{"compound": "Sc3Zr3MnTe2", "space_group": "P-62m, hexagonal", "method": "r2SCAN", "states at the Fermi level per eV per atom of its element (Sc 3d)": 0.84, "states at the Fermi level per eV per atom of its element (Zr 4d)": 0.67, "states at the Fermi level per eV per atom of its element (Mn 3d)": 0.25, "states at the Fermi level per eV per atom of its element (Te 5s)": 0.007, "states at the Fermi level per eV per atom of its element (Te 5p)": 0.036}